Simulation summary

* CrSbO4 in Cmmm, temperature: 300 K: r2SCAN+U median heat-carrier speed in the most thermally conductive direction 3.8 km/s, median phonon lifetime (heat-carrying modes, κ_max direction) 16 ps
* Ba3Hf2O5S2 in I4/mmm, temperature: 300 K: r²SCAN median heat-carrier speed in the most thermally conductive direction 2.0 km/s, median phonon lifetime (heat-carrying modes, κ_max direction) 7.0 ps